We ran PBEsol on r2SCAN geometries on Ti interstitial in a-Al3O3N (in charge state +3, mean value across supercells) (remark: not checked against measurements; a learned potential made the glass; a lower path may be missing; the glass settles at the lowest site, which raises the barrier) and found that its E_m for migration 10 Å away from the lowest-energy site is 3.20 eV.

When rhenium diffusion via vacancies in Nb4N3 in I4/mmm (on the Nb sublattice, in a pair with one Nb vacancy) is calculated with RPBE on r2SCAN geometries (remark: not checked against measurements), the vacancy–solute binding energy, positive for attraction is 0.16 eV.

We ran ωB97M-V/C-PCM//B3LYP-D4 on the aqueous cleavage of the Ge-Ge bond of Ge(GeH3)3-GeH3 (a cluster model of germanium) by water (helped by H3PO4) (3 further explicit waters, etchant at 1 mol/L, direct path with no adduct) (remark: this method missed its lab check) and found that its complexation free energy at 25 °C (reactant complex minus separated reactants) is 45.8 kJ mol⁻¹, its G_rel of the first TS (Ge-O forming, Ge-Ge breaking) at 25 °C, referenced to the free reactants is 186.5 kJ mol⁻¹ and its relative free energy of the post-cleavage intermediate carrying a new group on its center (25 °C, sum of isolated reactants set to zero) is 196.4 kJ mol⁻¹.

When gaseous FeI2(CO) (name: carbonyldiiodoiron) is calculated with binary-encounter-Bethe (BEB) theory on Hartree-Fock orbitals with an ωB97M-V threshold (remark: not checked against measurements; its ionization threshold is unsure), the total electron-impact ionization cross section at 10 eV is 0.0352 Å².

When C_i in ordered ZnSe0.25S0.75 in P-43m (ordered alloy) is calculated with r2SCAN with HSE06 band edges (remark: a lower state may be missing), the q_max (stable charge states) is 2 e and the lowest stable charge state q is -1 e.

When O interstitial near the interface between Al2O3 and As-terminated In0.5Ga0.5As(001) (3.1 Å into the In0.5Ga0.5As from interface 1, the upper As-terminated (001) face of In0.5Ga0.5As against Al2O3, bonded to 1 As + 1 Ga at charge 0, bonded to 1 Al + 1 Ga at charge -2, Fermi level at the VBM of In0.5Ga0.5As, against O2 molecules) is calculated with HSE06 hybrid DFT (remark: one site in one model; not converged with the cell's size; its depth differs with its charge; not checked against measurements), the E^f (q = -1) is -0.58 eV.

We ran r2SCAN+rVV10 on rescaled r2SCAN geometries on the bound N–vacancy pair, with the vacancy on the B site, in hafnium diboride (HfB2) in P6/mmm (remark: not checked against measurements) and found that its log10 of the vacancy concentration per host atom required to trap 50% of the N at 100 °C is -40.4, its log10 of the vacancy concentration per host atom required to trap 50% of the N at 400 °C is -22.7 and its log10 of the vacancy concentration per host atom required to trap 50% of the N at 800 °C is -14.5.

When the near-interface C_Si centre for SiO2 on the polar faces of 4H-SiC, interface model 3 (Si face ((0001)) of 4H-SiC in contact with SiO2, interface 1, 0.8 Å in on the 4H-SiC side, 3 C + 1 O neighbours bonded) is calculated with HSE06 hybrid DFT (remark: one site in one model; one charge is only metastable; this method missed its lab check; includes rebonding), the Franck–Condon level for +1 → 0 above the valence band top of 4H-SiC is 1.47 eV, the Franck-Condon shift in the final state of the +1 → 0 charge transition is 1.56 eV and the mass-weighted distortion ΔQ (+1/0) is 5.4 amu^½ Å.